DFT results

With DFT (PBEsol), we obtain for PbSi3 in C2/m (remark: doubtful: two programs disagree under PBEsol; metallic, and in good metals electrons carry most of the heat; the lattice part leaves out scattering by electrons, so may be too high) a Tr(κL)/3 at 300 K of 10.90 W/(m K) and a lattice thermal conductivity (κxx + κyy + κzz)/3 at 300 K with one isotope per element of 11.09 W/(m K).
Calculations on InAlPAs in P3m1 (at 1 GPa) with PET-MAD-S 1.6 (machine-learned potential) yield a Tr(κL)/3 at 300 K of 34.84 W/(m K), a lattice thermal conductivity κ⊥ (normal to c) at 300 K of 37.35 W/(m K), a c-axis component of the lattice thermal conductivity tensor at 300 K of 29.82 W/(m K) and a lattice thermal conductivity (κxx + κyy + κzz)/3 at 300 K with one isotope per element of 34.93 W/(m K).
With DFT (PBEsol), we obtain for tetragonal Ga₂S₃ in #109 (remark: doubtful: two programs disagree under PBEsol) a Tr(κL)/3 at 300 K of 3.885 W/(m K), a lattice thermal conductivity κ⊥ (normal to c) at 300 K of 4.076 W/(m K), a c-axis component of the lattice thermal conductivity tensor at 300 K of 3.503 W/(m K) and a lattice thermal conductivity (κxx + κyy + κzz)/3 at 300 K with one isotope per element of 3.911 W/(m K).
With DFT (r2SCAN), we obtain for cubic ordered Ga₀.₇₅Al₀.₂₅Sb in #215 (pressure: 2 GPa) a Tr(κL)/3 at 300 K of 41.23 W/(m K) and a lattice thermal conductivity (κxx + κyy + κzz)/3 at 300 K with one isotope per element of 42.39 W/(m K).